Simulation summary

Q: What does PBEsol give for gadolinium-doped tetragonal ZrO$_{2}$ (space group P42/nmc) with Gd on 12.5% of its cation sites and compensating vacancies on 3.12% of its O sites (epitaxial constraint: polar phase (111), biaxial strain +2%, orientation of lowest energy for this phase, 1 SQS, Zr$_{28}$Gd$_{4}$O$_{62}$) (remark: not checked against measurements; the tetragonal cell is distorted, and is tetragonal only on average)?
A: The shortest edge of the pseudocubic cell is 5.164 Å, the middle edge of the pseudocubic cell is 5.175 Å and the longest edge of the pseudocubic cell is 5.210 Å.

Q: What does PBEsol give for Al on Cu's site paired with one Cu vacancy in Cu2Al3 (P-3m1) (remark: the same calculation in r2SCAN missed its lab check on diffusion in compounds; a lower path may exist)?
A: The migration barrier (in the basal plane) is 0.83 eV, the activation energy of diffusion, formation plus migration (in the basal plane, stoichiometric crystal at 300 °C) is 2.26 eV, the migration barrier (along c) is 1.55 eV and the activation energy of diffusion, formation plus migration (along c, stoichiometric crystal at 300 °C) is 2.98 eV.

Q: What does DD-PBE0 give for O_i in a-In-Ga-O (In:Ga = 1:1) (site of a peroxide dumbbell at defect charge 0, one O lying 1.91 Å from Ga and 2.34 Å from In, its partner 2.13 and 2.28 Å from two In atoms, Fermi level at E$_{C}$, half of one O$_{2}$ molecule as reference) (remark: a learned potential made the glass; not checked against measurements, and a related check on crystals missed; a single hole may be bound too weakly; one site in one model; includes a lasting rearrangement of the glass)?
A: The formation energy (charge -1) is -0.35 eV.

Task: estimate the rev-vdW-DF2 result for the MoSi$_{2}$(10$\bar{1}$1) surface reaction CH$_{2}$CH* → C$_{2}$H$_{2}$* + H* (hexagonal crystal structure, Si-terminated slab) (remark: not checked against measurements).
Answer: reaction energy (each species adsorbed separately) -0.17 eV

Q: What does transition-state theory on r2SCAN+rVV10 give for the reaction AcOH → C2H3O2* + H* (by C-H scission; AcOH = acetic acid) on pristine W(110) (A = 1.13 nm², P = 10 Pa) (remark: this method missed its lab check on sticking probabilities; the adsorbed molecule has a nearly broken bond)?
A: The log10 of the prefactor of the reaction from the adsorbed state in s⁻¹ (250 °C) is 12.9 and the log10 of the rate constant of the reaction from the adsorbed state in s⁻¹ (250 °C) is 6.1.

Q: What does RPBE give for CoSi2 (Fm-3m) (fluorite-type structure, under a constant hydrostatic tension of 2 GPa, in tension along [111], other stresses relaxed, stress and strain counted from the hydrostatic state) (remark: not checked against measurements; in r2SCAN an instability sets in before the peak)?
A: The ideal tensile strength (first peak of the true stress) is 29.6 GPa and the engineering tensile strain at the peak stress is 32.5 %.

Q: What does r2SCAN-D4//ωB97X-D3(BJ) give for the product complex of the gas-phase reaction Si(OCH3)3(CH2CH2CH3) + SiF(OSiH3)3 → SiF(OCH3)2(CH2CH2CH3) + Si(OCH3)(OSiH3)3 (singlet; second reactant: a molecular model of a fluoride; surface modeled: silica) (remark: not checked against measurements)?
A: The enthalpy at 298 K relative to the separated reactants is -37.9 kJ/mol.

Task: estimate the r2SCAN-D4/SMD//B3LYP-D4 with 12 explicit outer waters result for the ligand exchange [Fe(H$_{2}$O)$_{6}$]²⁺ + C$_{5}$H$_{7}$O$_{2}$⁻ ⇄ [Fe(C$_{5}$H$_{7}$O$_{2}$)(H$_{2}$O)$_{4}$]⁺ + 2 H$_{2}$O in aqueous medium (ligand, in any protonation state: acetylacetonate) (remark: the same calculation in ωB97M-V/SMD missed its lab check; the method's mean absolute error on like measurements is 1.9 log units).
Answer: log10 of the binding constant at 25 °C 11.8

Task: estimate the r2SCAN result for heavily selenium-doped InAs (F-43m, 1.1×10²¹ dopant atoms/cm³ on 6.25% of the arsenic sites) (neutral dopants in a periodic supercell, lattice constants fixed at the undoped r2SCAN+rVV10 values, without SOC) (remark: not checked against measurements).
Answer: dopant scattering potential for electrons (rms matrix element times cell volume, between states 1.03 Å⁻¹ apart and 1.19 eV from the band edge) 39 eV Å³

Task: estimate the RPBE//rev-vdW-DF2 result for the reaction SiClF3* → SiClF2* + F* on Ni-terminated δ-Ni2Si(100) (axes b < a < c) (remark: not checked against measurements).
Answer: reaction energy (each species adsorbed separately) -0.27 eV

Q: What does PBEsol give for the band of the Si-H stretch of SiH2 bonded to two Si (the higher in wavenumber of 2 such; one mode per cell) at the reacting site before the step Cl* + H* → HCl(g) (with both atoms from the first of two neighbouring top atoms that aren't dimerised (SiH-Cl and SiH-H); each site atom also has an outer H) on Si(001)-(2×1) surface terminated with hydrogen except at the reaction site (in-plane cell area of 2.4 nm²) (remark: not checked against measurements; rough, from few k-points)?
A: The infrared intensity (per cell, summed over both in-plane directions) is 4.3 km/mol.

Task: estimate the r2SCAN+rVV10 result for rearranged clean β-Ga$_{2}$O$_{3}$(010) following O → 2 F substitution at 2.9 sites/nm² (surface area of 1.37 nm² per cell) (remark: a rebuilt layer, which a real surface needn't reach).
Answer: mean Bader charge (added F bonded to 2 Ga) -0.76 e and mean F-Ga bond length (added F bonded to 2 Ga) 1.924 Å